formula & method & remark & log10(k∞,max/s⁻¹) at 200 °C & log10(k∞,max/s⁻¹) at 300 °C & log10(k∞,max/s⁻¹) at 400 °C \\
\hline
gas-phase reaction AlCpMe2 → AlMe2 + Cp & a collision-limit estimate on r2SCAN-D4//PBE0-D3(BJ) & not checked against measurements & -15.6 & -9.5 & -5.2 \\